Simulation summary

Crystal & Space group & System & Theory & Volume [Å³/atom] \\
\hline
CrMnV & Cmme & 2 + 2 superlattice & PET-OMat-S (machine-learned potential) & 11.8 \\
Pt2InGaSi2 & P-4m2 & 1 + 1 superlattice & SevenNet-l3i5 (machine-learned potential) & 18.3 \\
Bi2GeZr6 & P-6 & - & PBEsol & 22.1 \\
ordered CaCoSn0.5Si0.5 & P4mm & 1 + 1 superlattice & MACE-MPA-0 (machine-learned potential) & 20.1 \\
AgCuMgSnTe4 & P222 & 1 + 1 superlattice & PET-MAD-S 1.6 (machine-learned potential) & 31.8 \\
Mg2Pd3Au3 & P21/m & 2 + 2 superlattice & r2SCAN & 16.3 \\
ordered RbZnAs0.5P0.5 & P-3m1 & 2 + 2 superlattice & PBEsol & 26.7 \\
CoNiPt4 & P4/mmm & 1 + 1 superlattice & SevenNet-l3i5 (machine-learned potential) & 13.8 \\